Computed values

RPBE on r2SCAN geometries gives Na solute in trigonal divanadium nitride (V2N) in P-31m (rich limits set by the pure elements or spontaneous vacancies, ignoring other compounds) (remark: the same calculation in r2SCAN missed its lab check) an equilibrium activation energy Q for diffusion via V vacancies in the V-rich limit, measured from its lowest-energy site of 4.74 eV and an equilibrium E_a for V-vacancy-assisted diffusion from the ground-state site, N-rich of 3.47 eV. RPBE on r2SCAN geometries gives Re solute in hexagonal vanadium nitride (VN) in P-6m2 (rich limits set by the pure elements or spontaneous vacancies, ignoring other compounds) (remark: the same calculation in r2SCAN missed its lab check) an equilibrium activation energy Q for diffusion via V vacancies in the V-rich limit, measured from its lowest-energy site of 6.36 eV and an equilibrium E_a for V-vacancy-assisted diffusion from the ground-state site, N-rich of 4.42 eV.